formula & system & functional & remark & result \\
\hline
low-density non-crystalline InGaZnO$_4$ (mass density 4.75 g/cm³) & Zn atom (bonded to 3 O; 3.21 Å from the defect) at an O vacancy holding one H (charge +1; as H on metal; the missing O was bonded to 1 In and 2 Ga; nearest metals In at 2.0 Å, Ga at 2.7 Å, Ga at 2.9 Å, Zn at 3.2 Å and Zn at 3.3 Å) & HSE06 on r2SCAN geometries & such values missed their lab check; a learned potential made the glass; includes a lasting rearrangement of the glass & C_Q(⁶⁷Zn) 44.3 MHz \\
amorphous In-Ga-Zn-O (In:Ga:Zn = 3:1:2) & Zn atom (neighbours O at 1.97, 1.99, 2.08 and 2.18 Å; H at 1.78 Å; nearest metal Zn at 2.82 Å; 1.78 Å from the defect) at interstitial H (charge -1; as H on metal; nearest metals Zn at 1.8 Å, In at 1.8 Å, Ga at 2.3 Å, Zn at 2.6 Å and In at 3.5 Å) & r2SCAN & such values missed their lab check; a learned potential made the glass; usually not the lowest form at this charge; the sign means little, as η is near 1 & C_Q(⁶⁷Zn) 12.0 MHz; EFG tensor asymmetry 0.88 \\
amorphous ternary oxide containing gallium and zinc in a mole ratio of 1 to 5 & Zn atom (bonded to 4 O; 3.72 Å from the defect) (the lower in coupling of 2 such) at an O vacancy holding two H (charge +2; as one H on metal and a hydroxyl; the missing O was bonded to 2 Ga and 1 Zn; nearest metals Ga at 1.4 Å, Zn at 1.9 Å, Ga at 2.3 Å, Zn at 3.6 Å and Zn at 3.6 Å) & HSE06 on r2SCAN geometries & such values missed their lab check; a learned potential made the glass; includes a lasting rearrangement of the glass & C_Q(⁶⁷Zn) -17.3 MHz \\
amorphous In-Ga-Zn-O (In:Ga:Zn = 1:1:2) & Zn atom (bonded to 4 O at 1.93 to 2.11 Å) (the lower in coupling of 2 such), defect-free, quenched sample 2 & r2SCAN & such values missed their lab check; a learned potential made the glass & C_Q(⁶⁷Zn) -24.4 MHz; EFG tensor asymmetry 0.44 \\
amorphous Ga-Zn oxide (Ga:Zn = 1:1) & Zn atom (bonded to 4 O at 1.89 to 2.11 Å), defect-free, quenched sample 2 & HSE06 on r2SCAN geometries & such values missed their lab check; a learned potential made the glass & C_Q(⁶⁷Zn) 19.9 MHz \\
amorphous In-Ga-Zn-O (In:Ga:Zn = 5:1:6) & Zn atom (bonded to 4 O at 1.91 to 2.09 Å), defect-free, quenched sample 4 & HSE06 on r2SCAN geometries & such values missed their lab check; a learned potential made the glass & C_Q(⁶⁷Zn) 22.0 MHz \\
amorphous In-Ga-Zn-O (In:Ga:Zn = 1:1:4) & Zn atom (bonded to 4 O at 1.94 to 2.08 Å), defect-free, quenched sample 4 & HSE06 on r2SCAN geometries & such values missed their lab check; a learned potential made the glass & C_Q(⁶⁷Zn) -13.6 MHz \\
amorphous In-Ga-Zn-O (In:Ga:Zn = 4:2:3) & Zn atom (bonded to 4 O at 1.93 to 1.99 Å), defect-free, quenched sample 6 & r2SCAN with semicore states & such values missed their lab check; a learned potential made the glass; the sign means little, as η is near 1 & C_Q(⁶⁷Zn) -6.4 MHz \\
amorphous In-Ga-Zn-O (In:Ga:Zn = 1:3:6) & Zn atom (bonded to 4 O; 2.35 Å from the defect) at interstitial H (charge -1; as a hydroxyl; nearest metals Zn at 2.4 Å, Zn at 2.4 Å, Zn at 2.6 Å, Zn at 2.7 Å and In at 2.7 Å) & r2SCAN & such values missed their lab check; a learned potential made the glass; it may ionize in a larger cell; metals trap two of the electrons, and in HSE06 such forms are almost never as stable as charge +1 & C_Q(⁶⁷Zn) 10.3 MHz; EFG tensor asymmetry 0.78 \\
amorphous ternary oxide containing indium and zinc in a mole ratio of 1 to 1 & Zn atom (bonded to 5 O; 3.79 Å from the defect) at an O vacancy holding two H (charge +2; as one H on metal and a hydroxyl; the missing O was bonded to 3 In and 1 Zn; nearest metals Zn at 1.9 Å, In at 2.2 Å, In at 2.2 Å, In at 2.7 Å and Zn at 3.3 Å) & LAK on r2SCAN geometries & such values missed their lab check; a learned potential made the glass; the structure isn't a minimum in HSE06 & C_Q(⁶⁷Zn) -16.9 MHz \\
amorphous In-Zn oxide (In:Zn = 1:3) & Zn atom (bonded to 4 O at 1.92 to 2.04 Å), defect-free, quenched sample 3 & r2SCAN & such values missed their lab check; a learned potential made the glass & C_Q(⁶⁷Zn) 25.1 MHz; EFG tensor asymmetry 0.57 \\
amorphous In-Ga-Zn-O (In:Ga:Zn = 2:1:2) & Zn atom (bonded to 4 O; 3.02 Å from the defect) at an O vacancy holding two H (charge 0; as two H on metals; the missing O was bonded to 2 In and 2 Zn; nearest metals In at 2.2 Å, In at 2.2 Å, Zn at 2.6 Å, Zn at 3.1 Å and In at 3.7 Å) & HSE06 on r2SCAN geometries & such values missed their lab check; a learned potential made the glass & C_Q(⁶⁷Zn) -23.5 MHz \\
amorphous In-Ga-Zn-O (In:Ga:Zn = 2:2:1) & Zn atom (neighbours O at 1.89, 1.92, 1.95 and 2.09 Å; nearest metal Ga at 2.91 Å; 2.39 Å from the defect) at interstitial H (charge +1; as a hydroxyl; nearest metals Zn at 2.4 Å, Zn at 2.6 Å, In at 2.7 Å, In at 2.7 Å and In at 2.8 Å) & r2SCAN & such values missed their lab check; a learned potential made the glass & C_Q(⁶⁷Zn) 25.9 MHz; EFG tensor asymmetry 0.30 \\
amorphous ternary oxide containing indium and zinc in a mole ratio of 1 to 2 & Zn atom (neighbours O at 1.91, 1.91 and 1.95 Å; H at 1.83 Å; nearest metal In at 3.00 Å; 1.83 Å from the defect) at an O vacancy holding one H (charge +1; as H on metal; the missing O was bonded to 2 In and 2 Zn; nearest metals Zn at 1.9 Å, In at 2.1 Å, In at 2.3 Å, Zn at 2.9 Å and Zn at 3.5 Å) & HSE06 on r2SCAN geometries & such values missed their lab check; a learned potential made the glass & C_Q(⁶⁷Zn) 27.9 MHz; EFG tensor asymmetry 0.56 \\